First-principles data

compound; system; theory; remark; log10 k_fwd (k_fwd in s⁻¹, adsorbed reactant) at 250 °C
bare Ru(0001); "reaction [C8H20NSi]* + Hf(NMe2)4 → NMe2* + [C8H20NSi]Hf(NMe2)3* (Hf(NMe2)4 = tetrakis(dimethylamido)hafnium) at a full inhibitor layer of butyl(dimethylamino)dimethylsilane (bound by SiMe2(nBu)(NMe2) → SiC8H20N* + ½ H2; 1.9 per nm²), less one molecule per cell,, 1.57 nm² cell, gas at 10 Pa"; transition-state theory on rev-vdW-DF2//r²SCAN+rVV10; "not checked against measurements; from a constrained structure, not a true saddle; with estimated vibrations"; -11.0